zinc-blende ZnSe (F-43m), Ge on Zn's site, charge +2, atom: Se with 1 Ge at 2.41 Å and 3 Zn at 2.57 Å, 2.4 Å from the defect by r²SCAN ΔSCF (remark: such values missed their lab check, which had only other elements) → Se 3d core-level binding energy shift from the defect-free crystal 1.33 eV, initial-state contribution to the Se 3d core-level shift relative to the perfect crystal 1.51 eV, screening contribution to the Se 3d binding-energy shift with respect to the pristine crystal -0.18 eV
2H-WSe₂, Hᵢ–Re_W pair, 2H polytype, at the measured lattice, charge 0, atom: Se with 2 W at 2.52 to 2.58 Å and 1 Re at 2.58 Å, 2.5 Å from the defect by PBEsol ΔSCF on r²SCAN geometries (remark: such values missed their lab check, which had only other elements) → Se 3d core-level binding energy shift from the defect-free crystal -0.06 eV